At the a learned potential, on slabs that it relaxed and DFT didn't level, LiTaO2 (R-3m) shows a ⟨γ⟩_Wulff (MLIP-relaxed slabs, not DFT-relaxed) of 1.89 J m-2, a relative area of the predominant {hkl} family on the equilibrium crystal shape (ECS), from MLIP-optimized slabs without DFT reoptimization of 32 %, a flatness of the Wulff polyhedron based on surface slabs relaxed only with a machine-learned force field of 1.52, an elongation of the Wulff construction from slabs optimized with a machine learning interatomic potential but not with DFT of 1 and an ECS sphericity from MLFF-relaxed slabs without DFT relaxation of 0.91.
At the r2SCAN+rVV10 level, the triclinic Ca5YWO7F5 (101) surface (P1) shows a surface energy γ of 1.0 J m-2.
At the DFT (r2SCAN) level, cubic TiWCo6 (Fm-3m) shows a formation enthalpy of 0.0 eV atom⁻¹.
At the DFT (r2SCAN) level, cubic BaLaAlHfO6 (F-43m) shows a mass density of 7.60 g/cm3, an energy above the lowest-energy combination of other phases of 101 meV/atom and a cohesive energy (E_coh) of 6.84 eV atom⁻¹.
According to DFT (PBEsol), tetragonal YNi3P3 (I4/mmm) has a shear modulus μ of 62 GPa and a modulus of elasticity in tension of 162 GPa.
At the DFT (r2SCAN) level, orthorhombic Hf2CoPt5 (Amm2) shows a magnetic moment per atom of 0.2 μB/atom.
According to DFT (r2SCAN), monoclinic lead dioxide (P2/m) has a mass density of 8.43 g/cm3, an energy above the lowest-energy combination of other phases of 88 meV/atom, a cohesive energy (E_coh) of 3.71 eV atom⁻¹ and a density of states at the Fermi energy of 0.04 per eV per atom. In the lab, PbO2 (P42/mnm) shows a cohesive energy of 970.7 kJ/mol, or 3.354 eV per atom (298.15 K, atomisation enthalpy at 298 K). In the lab, PbO2 (plattnerite, P42/mnm) shows a density of 9.42 g/cm³ (natural mineral).
According to DFT (r2SCAN), the monoclinic NaSb3O8 (111) surface (P2_1/c) has a surface energy γ of 1.1 J m-2.
At the hybrid DFT (HSE06) level, monoclinic Mg3In36CrN40 (Pm) shows a calculated E_g of 0.9 eV.
According to DFT (r2SCAN), cubic Laves phase LuCo2 (Fd-3m) has a maximum local moment m_max of 1.50 μ_B, a μ_0M of 0.58 T, an absolute DOS spin polarization at E_F of 69 % and an energy of the lowest non-ferromagnetic order relative to the ferromagnetic state of 63 meV per magnetic atom.
At the DFT (r2SCAN) level, NaNi2SbTe2 (P63/mmc) shows a magnetic moment per atom of 0.0 μB/atom.
At the hybrid DFT (HSE06) level, rhombohedral barium hexafluorosilicate (R-3m) shows a calculated minimum direct energy gap of 10.17 eV and a calculated band gap including spin-orbit coupling of 10.17 eV.
According to r2SCAN+rVV10, a (100)-oriented surface of tolovkite (IrSbS) (against: water) has an E_vac − E_VBM (semilocal DFT) of 5.65 eV and a semilocal electron affinity χ = E_vac − E_C of 3.94 eV.
According to r2SCAN+rVV10, perovskite YGaO3 has a bulk modulus B of 206 GPa.
At the DFT (r2SCAN) level, trigonal Co18Au20Ge3 (P3) shows a mass density of 14.55 g/cm3, an energy above the lowest-energy combination of other phases of 64 meV/atom, a cohesive energy (E_coh) of 3.98 eV atom⁻¹ and a density of states at the Fermi energy of 0.53 per eV per atom.
At the DFT (r2SCAN) level, the monoclinic Zr2GeSeS4 (100) surface (P2_1/m) shows a surface energy γ of 0.0 J m-2.